* Cu1 Ni3 Pt2 (C2/m): AM05 (remark: doubtful: it includes the strain energy of another functional's geometry) ΔH_mix relative to NiPt (R-3m) and NiCu (R-3m) 15.92 meV per atom